Calculated properties

Task: estimate the DFT (PBEsol) result for α-aluminium trifluoride in R-3c.
Answer: lowest optical phonon frequency at Γ (imaginary shown as negative) 97.29 cm-1, mean clamped-ion dielectric constant 1.980, directionally averaged long-wavelength refractive index 1.407 and Δn (ne − no) 0.001
Measurements on it find a refractive index of 1.38 (average index).

Q: What does PET-OMat-S (machine-learned potential) give for nitratine (nitrate of soda) in R-3c (under an applied pressure of 8 GPa)?
A: The lowest optical phonon frequency at Γ (imaginary shown as negative) is 28.22 cm-1.